Formula  Symmetry  Theory  Valence-band hole effective mass within the ab plane [m_0]  Effective hole mass along the crystallographic c axis [m_0]
Rb₃LiNp₃S₈  R3̄m  r2SCAN+rVV10  6.3  19